DFT results

Mo1 Se1 Te1 (#187), neutral Se-on-Te antisite defect, 24-atom host supercell | rev-vdW-DF2 | mean outward shift of the defect site's first shell of neighbours: -0.037 Å | largest shift of a host atom: 0.038 Å
In2 N5 Sc2 Y1 (#44), (010) surface, t_film = 9.4 Å | PBE | ionization energy: 3.9 eV
Ge1 O4 Sn1 (#47) | PBEsol | lattice constant a: 3.060 Å | lattice constant b: 6.513 Å | lattice constant c: 6.558 Å | density: 6.489 g/cm³ | mean distance to the nearest neighbour: 1.953 Å | mean distance from Ge to its 6 nearest neighbours: 1.958 Å
AlInP2 (Cm) | HSE03 (remark: doubtful: it includes the strain energy of another functional's geometry) | energy of mixing from InP and AlP in the P63mc structure: 4.679 meV/atom